Simulation summary

calcium disulfide [I4/mcm]; GGA-PBEsol; elastic constant C13 26.12 GPa; elastic constant C33 107.3 GPa; elastic constant C44 34.88 GPa; Poisson's ratio (Hill average) 0.241; longitudinal speed of sound in a polycrystal 6.283 km/s; transverse speed of sound in a polycrystal 3.669 km/s
Cd4MgS4Se [R3m]; r²SCAN; lattice constant a 4.161 Å; lattice constant c 51.02 Å; density 4.436 g/cm³; mean distance to the nearest neighbour 2.527 Å; shortest distance from Cd to its first shell of neighbours 2.538 Å; longest distance from Cd to its first shell of neighbours 2.648 Å